According to DFT-LDA, Y$_2$Ti$_2$SiGe (Imma) (remark: doubtful: it includes the strain energy of another functional's geometry) has a ΔE$_{mix}$ vs. P4/nmm YTiGe and P4/nmm YTiSi of -0.082 meV per atom.